Calculated properties

| compound | symmetry | case | theory | remark | result |
|---|---|---|---|---|---|
| SrYCuSeTe2 | Cmcm | - | PET-OMat-S+D3(BJ) (machine-learned potential) | - | Voigt–Reuss–Hill shear modulus 31.09 GPa; Young's modulus (Voigt–Reuss–Hill average) 77.24 GPa; Poisson's ratio from the Hill-averaged bulk and shear moduli 0.242; longitudinal sound velocity v_l (polycrystalline) 3.892 km/s; polycrystalline shear wave velocity 2.271 km/s; elastic Debye temperature θ_D 252.0 K |
| A15 Nb3Pt | Pm-3n | Pb_Nb, 16.7% Pb | DFT (PBEsol) | - | density of states within about 0.4 eV of the Fermi energy 0.865 states/eV per atom |
| La4IrPdTe2 | P2/m | Te_Ir^×, 32-atom cell | r2SCAN meta-GGA | - | density of states within about 0.4 eV of the Fermi energy 0.649 states/eV per atom |
| AgCu3Al2 | P3m1 | - | HSE06 hybrid DFT | - | calculated VBM–CBM gap 0.00 eV |
| ZrPtNiPd3 | R3m | - | DFT (PBEsol) | - | density of states within about 0.4 eV of the Fermi energy 0.839 states/eV per atom; maximum phonon frequency at Γ (simulation cell) 364.7 cm⁻¹ |
| LiTl2TiCl6 | P-3m1 | (10-10)-oriented surface, 11.9 Å film | HSE06 hybrid DFT | - | surface energy σ 0.05 J/m^2 |
| CaSnO3 | Pnma | (100) surface, 8.5 Å film | DFT-LDA | doubtful: it includes the strain energy of another functional's geometry | surface energy σ 1.57 J/m^2 |
| Ba3Al2Ge4 | C2/m | - | PET-MAD-S 1.6+D3(BJ) (machine-learned potential) | without LO-TO splitting | ω_max(Γ) 315 cm⁻¹ |
| Al2Ge2O7 | P21/m | Al_Ge^× (site 1 of 2), 44-atom cell | DD-r²SCANH | doubtful | calculated largest spacing between adjacent energy levels near the Fermi level 4.205 eV |
| TiSn3S8 | R-3m | Ti_i^×, 24-atom cell, from the pure elements | optB88-vdW | doubtful: it includes the strain energy of another functional's geometry | energy of formation -3.63 eV |
| Co5Ga4Ge | P4/mmm | - | r2SCAN meta-GGA | doubtful | Voigt–Reuss–Hill shear modulus 69.53 GPa; Young's modulus (Voigt–Reuss–Hill average) 185.1 GPa; elastic constant C11 245.9 GPa; elastic constant C12 151.2 GPa; elastic constant C13 149.2 GPa; elastic constant C33 252.9 GPa |
| TiTaC2 | P4mm | Hf_Ta (site 3 of 3), 1 in 12 | r2SCAN meta-GGA | - | unit-cell parameter a 3.122 Å; cell length c 13.21 Å; average nearest-neighbor distance at the 6-coordinate dopant site 2.237 Å; change in average atomic volume 0.553 % |
| BaV2O6 | P21/c | (010)-oriented surface, 10.6 Å film | HSE06 hybrid DFT | - | CBM depth below vacuum 3.91 eV |
| Ti2MoCu | P4/mmm | (110) surface, 8.9 Å film | vdW-DF2 | doubtful: it includes the strain energy of another functional's geometry | surface energy σ 1.69 J/m^2 |
| MgLaYAl | F-43m | (110) surface, 7.9 Å film | r2SCAN meta-GGA | - | surface energy σ 1.02 J/m^2 |
| Zr4CuSe4S4 | F-43m | (001)-oriented surface, 10.4 Å film | HSE06 hybrid DFT | - | calculated VBM–CBM gap 0.00 eV |
| Pt2Pd2Ni5 | C2/m | (100)-oriented surface, 20.8 Å film | N12 | - | magnetic moment 0.49 Bohr magnetons per atom |
| ScNbFeSi2 | C2/m | - | PBEsol+DMFT | - | calculated VBM–CBM gap 0.00 eV |
| CdZn4Se4Te | I-4m2 | (100)-oriented surface, 4.1 Å film | HSE06 hybrid DFT | - | calculated minimum direct band gap 2.848 eV |
| LiLuS2 | I41/amd | - | DFT (PBEsol) | - | elastic Debye temperature θ_D 352.0 K |
| Y3ScAl4 | P4/mmm | (110)-oriented surface, 7.4 Å film | HSEsol | doubtful: it includes the strain energy of another functional's geometry | surface energy σ 1.36 J/m^2 |
| Zr4Co | Ibam | (010)-oriented surface, 12.6 Å film | GAM | - | density of states within about 0.2 eV of the Fermi energy 1.290 states/eV per atom |
| RuFeSi | Cmcm | (100)-oriented surface, 3.8 Å film | rVV10+SOC | doubtful: it includes the strain energy of another functional's geometry | surface energy σ 2.27 J/m^2 |
| CsAgBr2 | - | (100)-oriented slab, about 10 Å thick, with Li for the outermost Ag | HSE06 hybrid DFT | - | calculated minimum direct band gap 4.429 eV |